the Ge2 Ir2 Sr1 (1 0 0) surface (space group I4/mmm, tetragonal) (film 8.4 angstroms in thickness) was studied in hybrid DFT (HSE06), where its density of states within about 0.2 eV of the Fermi level equals 0.255 states/eV per atom. The (100) surface of YMn4Si2 (space group Cmmm) (9.6 Å film) was studied in r2SCAN-L, where its density of states within about 0.2 eV of the Fermi level equals 0.920 states/eV per atom. Ga7Al3 (space group C2/m) was studied in DFT (r2SCAN), where its density of states within about 0.2 eV of the Fermi level equals 0.345 states/eV per atom. The (001) surface of UB2C (space group Pmma) (4.1 Å film) was studied in hybrid DFT (HSE06), where its density of states within about 0.2 eV of the Fermi level equals 0.263 states/eV per atom. the Mo1 Pd1 V2 (1 1 0) surface (space group P4/mmm, tetragonal) (film 8.7 angstroms in thickness) was studied in DFT (PBEsol), where its density of states within about 0.2 eV of the Fermi level equals 0.954 states/eV per atom. the Ag1 Pd2 Ti2 (1 0 0) surface (space group P4/mbm, tetragonal) (film 14.8 angstroms in thickness) was studied in r2SCAN+D3(BJ)-ATM, where its density of states within about 0.2 eV of the Fermi level equals 1.030 states/eV per atom. the Pt1 Ru1 Sc1 Sn1 (1 0 0) surface (space group I4̄m2, tetragonal) (film 6.4 angstroms in thickness) was studied in optB88-vdW, where its density of states within about 0.2 eV of the Fermi level equals 0.726 states/eV per atom. Within hybrid DFT (HSE06), a (112̄0) thin film of Ba1 Pt1 Si1 Sr1 (thickness ≈ 11 Å, indices referred to the ordered cell, Ca substituted for the outermost Ba) is found to have a density of states within about 0.2 eV of the Fermi level of 0.600 states/eV per atom. Within v2-sregTM, the (110) surface of Mg3RhCu2 (space group P4/mmm) (4.4 Å film) is found to have a density of states within about 0.2 eV of the Fermi level of 0.594 states/eV per atom. Within MS-B86bl, the Mo1 V1 (1 0 1) surface (space group P4/nmm, tetragonal) (film 10.9 angstroms in thickness) is found to have a density of states within about 0.2 eV of the Fermi level of 0.896 states/eV per atom. Within hybrid DFT (HSE06), Ti5 W1 Zn2 (space group I4/mmm, tetragonal) is found to have a density of states within about 0.2 eV of the Fermi level of 0.775 states/eV per atom. Within hybrid DFT (HSE06), the (110) surface of Zr3Au2In (space group P4/mmm) (8.7 Å film) is found to have a density of states within about 0.2 eV of the Fermi level of 0.798 states/eV per atom. Within DFT (PBEsol), the Au1 Se4 Y5 (1 0 0) surface (space group I4/m, tetragonal) (film 4.5 angstroms in thickness) (remark: doubtful) is found to have a density of states within about 0.2 eV of the Fermi level of 0.662 states/eV per atom. Within DFT-LDA, the Mo1 Nb4 (1 1 0) surface (space group I4/m, tetragonal) (film 10.3 angstroms in thickness) is found to have a density of states within about 0.2 eV of the Fermi level of 1.078 states/eV per atom. the C2 Tc1 U1 (0 0 1) surface (space group Pnma, orthorhombic) (film 5.5 angstroms in thickness) was studied in DFT (r2SCAN), where its density of states within about 0.2 eV of the Fermi level equals 1.133 states/eV per atom. Within DFT (PBEsol), a (101̄0) thin film of P1 Se2 Y3 (film thickness ~14 Å, {211}-oriented with respect to the parent cubic axes, Sc in place of the outermost Y) is found to have a density of states within about 0.2 eV of the Fermi level of 0.486 states/eV per atom. Within hybrid DFT (HSE06), N5 Zr4 (space group C2/m, monoclinic) is found to have a density of states within about 0.2 eV of the Fermi level of 0.181 states/eV per atom. The (110) surface of Sc4PdAg3 (space group P4/mmm) (4.7 Å film) was studied in DFT (r2SCAN), where its density of states within about 0.2 eV of the Fermi level equals 1.048 states/eV per atom. Bi1 Mn1 O4 (space group Cmmm, orthorhombic) was studied in r2SCAN+rVV10, where its density of states within about 0.2 eV of the Fermi level equals 0.190 states/eV per atom, its spin polarisation near the Fermi level equals 25.88 % and its largest spin moment on one atom equals 3.094 μB. A (110) thin film of Cu1 Hf1 Ti1 (approximately 11 Å thick, with Au on the outermost Cu sites) was studied in vdW-DF-cx, where its density of states within about 0.2 eV of the Fermi level equals 0.828 states/eV per atom, its spin polarisation near the Fermi level equals 14.17 % and its largest spin moment on one atom equals 0.973 μB. the Ge2 Pd1 Ti2 (1 0 0) surface (space group P4/mbm, tetragonal) (film 12.8 angstroms in thickness) was studied in optB88-vdW, where its density of states within about 0.2 eV of the Fermi level equals 0.907 states/eV per atom. B3 Ta1 Ti1 (space group Cmcm, orthorhombic) was studied in DFT (PBEsol), where its density of states within about 0.2 eV of the Fermi level equals 0.162 states/eV per atom, its shear modulus (Hill average) equals 244.2 GPa, its Young's modulus (Hill average) equals 568.7 GPa, its Poisson's ratio (Hill average) equals 0.164, its longitudinal speed of sound in a polycrystal equals 8.156 km/s and its transverse speed of sound in a polycrystal equals 5.169 km/s. the Cu1 Hf1 Rh1 Zn1 (1 1 0) surface (space group F4̄3m, cubic) (film 4.4 angstroms in thickness) was studied in r2SCAN+SOC, where its density of states within about 0.2 eV of the Fermi level equals 0.729 states/eV per atom. The (010) surface of Hf5ZrRu6 (space group Cmmm) (20.5 Å film) was studied in DFT (PBEsol), where its density of states within about 0.2 eV of the Fermi level equals 0.425 states/eV per atom. Within DFT (r2SCAN), the Ni1 Pt5 (101̄0) surface (space group P6̄2m, hexagonal) (film 4.1 angstroms in thickness) is found to have a density of states within about 0.2 eV of the Fermi level of 1.060 states/eV per atom, a spin polarisation near the Fermi level of -44.78 % and a largest spin moment on one atom of 1.181 μB. the C1 Ge1 Si1 (0 1 0) surface (space group Cm, monoclinic) (film 8.3 angstroms in thickness) was studied in DFT (r2SCAN) (remark: doubtful: the cell may not be fully relaxed), where its density of states within about 0.2 eV of the Fermi level equals 0.318 states/eV per atom. the Co1 Pd1 Rh2 Sc4 (101̄0) surface (space group R3̄m, rhombohedral) (film 5.2 angstroms in thickness) was studied in HISS, where its density of states within about 0.2 eV of the Fermi level equals 0.537 states/eV per atom. Within HISS+SOC, the Au2 Pd1 Sb2 Sn2 (1 1 0) surface (space group C2/m, monoclinic) (film 7.9 angstroms in thickness) is found to have a density of states within about 0.2 eV of the Fermi level of 0.259 states/eV per atom. Within hybrid DFT (HSE06), the Cu1 Pb1 Y1 (101̄0) surface (space group P6₃mc, hexagonal) (film 15.8 angstroms in thickness) is found to have a density of states within about 0.2 eV of the Fermi level of 0.279 states/eV per atom. the Al2 Sn2 Sr3 (1 0 0) surface (space group Immm, orthorhombic) (film 8.9 angstroms in thickness) was studied in rev-vdW-DF2, where its density of states within about 0.2 eV of the Fermi level equals 0.722 states/eV per atom. Within vdW-DF-cx, Pd1 Ti5 (space group Cmmm, orthorhombic) is found to have a density of states within about 0.2 eV of the Fermi level of 1.373 states/eV per atom. the Al4 Cu3 (112̄0) surface (space group R3̄m, rhombohedral) (film 5.6 angstroms in thickness) was studied in DFT (r2SCAN), where its density of states within about 0.2 eV of the Fermi level equals 0.356 states/eV per atom.